When Th3B2C3 (P2/m) is measured, the density is 9.94 g/cm³ (from unit cell). When Th3B2C3 (P2/m) is calculated with r²SCAN, the density is 9.66 g/cm3, the signed distance to the hull of all other phases (positive above) is 2 meV atom⁻¹, the cohesive energy is 7.17 eV per atom and the density of states at the Fermi energy is 0.298 per eV per atom.

When ReZn (R$\bar{3}$m) is calculated with r²SCAN, the density is 14.37 g/cm3, the signed distance to the hull of all other phases (positive above) is 49 meV atom⁻¹, the cohesive energy is 4.46 eV per atom and the density of states at the Fermi energy is 0.42 per eV per atom.

We ran r²SCAN on Cs3Ag3P2 (P63/mmc) and found that its density is 4.89 g/cm3, its signed distance to the hull of all other phases (positive above) is 101 meV atom⁻¹ and its cohesive energy is 2.49 eV per atom.

Experimentally, CoF3 (phase not stated) has a density of 3.88 g/cm³ (hexagonal crystals). We ran r2SCAN+U on cobalt(III) fluoride (CoF$_{3}$) (I4/m) and found that its density is 3.63 g/cm3 and its signed distance to the hull of all other phases (positive above) is 12 meV atom⁻¹.

We ran r²SCAN on Sr$_{5}$P$_{2}$Cl$_{4}$ (P2/m) and found that its density is 2.99 g/cm3 and its cohesive energy is 4.06 eV per atom.

We ran r²SCAN on AgCoF5 (C2/c) and found that its density is 4.54 g/cm3, its signed distance to the hull of all other phases (positive above) is 0 meV atom⁻¹ and its cohesive energy is 3.52 eV per atom.

When CoThI$_{4}$Br$_{2}$ (C2/m) is calculated with r2SCAN+U, the density is 4.52 g/cm3 and the signed distance to the hull of all other phases (positive above) is 39 meV atom⁻¹.

When CdCrO$_{3}$(SO$_{4}$) (P$\bar{1}$) is calculated with r²SCAN, the density is 2.92 g/cm3 and the cohesive energy is 4.30 eV per atom.